Q: What does LDA give for SnPbSe2 (P4/mmm) (remark: doubtful: the cell and its end members may not have kept one structure)?
A: The energy of mixing from PbSe and SnSe in the Fm-3m structure is 3.756 meV/atom.

Q: What does GGA-PBEsol give for SnPb3Se4 (Pm-3m)?
A: The energy of mixing from PbSe and SnSe in the Fm-3m structure is 5.418 meV/atom.